Simulation summary

formula; space group; functional; result
BaMg3Ge2; C2/m; DFT-r2SCAN; "average atomic basin volume of barium from Bader analysis 28.6 Å³; average atomic basin volume of magnesium from Bader analysis 8.7 Å³; average atomic basin volume of germanium from Bader analysis 46.4 Å³"
Mo2Rh3Ir3; Pm, #6; DFT-r2SCAN; "average atomic basin volume of molybdenum from Bader analysis 12.0 Å³; average atomic basin volume of rhodium from Bader analysis 13.9 Å³; average atomic basin volume of iridium from Bader analysis 15.9 Å³"
ZnBeS2; Pmc2_1, #26; DFT-r2SCAN; "average atomic basin volume of zinc from Bader analysis 12.7 Å³; average atomic basin volume of beryllium from Bader analysis 2.1 Å³; average atomic basin volume of sulfur from Bader analysis 26.4 Å³"
Y2MgHfO6; R3, #146; DFT-r2SCAN; "average atomic basin volume of yttrium from Bader analysis 12.8 Å³; average atomic basin volume of magnesium from Bader analysis 4.8 Å³; average atomic basin volume of hafnium from Bader analysis 10.0 Å³; average atomic basin volume of oxygen from Bader analysis 14.4 Å³"
Y2NiRhAl4; Amm2, #38; DFT-r2SCAN; "average atomic basin volume of yttrium from Bader analysis 16.0 Å³; average atomic basin volume of nickel from Bader analysis 26.9 Å³; average atomic basin volume of rhodium from Bader analysis 33.1 Å³; average atomic basin volume of aluminum from Bader analysis 13.6 Å³"
Nd2Ni2Cd; P4/mbm; DFT-r2SCAN; "average atomic basin volume of neodymium from Bader analysis 20.7 Å³; average atomic basin volume of nickel from Bader analysis 19.6 Å³; average atomic basin volume of cadmium from Bader analysis 26.2 Å³"
SrCa3Cu2; C2/m, #12; DFT-r2SCAN; "average atomic basin volume of strontium from Bader analysis 27.2 Å³; average atomic basin volume of calcium from Bader analysis 28.7 Å³; average atomic basin volume of copper from Bader analysis 39.2 Å³"
CaZrIrO6; P-31c, #163; DFT-r2SCAN; "average atomic basin volume of calcium from Bader analysis 12.3 Å³; average atomic basin volume of zirconium from Bader analysis 10.2 Å³; average atomic basin volume of iridium from Bader analysis 10.6 Å³; average atomic basin volume of oxygen from Bader analysis 14.6 Å³"